DFT results

Compound	Case	Theory	Remark	Lowest principal value of the saddle's elastic dipole less the ground state's orientation average (positive if it expands the crystal) [eV]	Middle principal value of the saddle's elastic dipole less the ground state's orientation average (positive if it expands the crystal) [eV]	Highest principal value of the saddle's elastic dipole less the ground state's orientation average (positive if it expands the crystal) [eV]
cubic Sc$_{2}$O$_{3}$	Ga$_{\mathrm{i}}$ diffusion, path: the lowest for long-range travel, charge +3	HSE06	not checked against measurements	-1.7	10.2	13.5
cubic ZnS	Pd$_{\mathrm{i}}$ diffusion, path: the lowest for long-range travel, charge 0	HSE06	not checked against measurements	0.8	2.0	3.0
c-In$_{2}$O$_{3}$	indium-vacancy-assisted migration of indium-site scandium, path: the lowest for long-range travel, charge -3	HSE06	a rival form or path lies close; not checked against measurements	-3.0	1.8	10.1
sinoite (Si$_{2}$N$_{2}$O)	Au$_{\mathrm{i}}$ diffusion, path: the lowest for long-range travel along one line, charge +1	PBEsol	not checked against measurements	1.1	3.7	8.7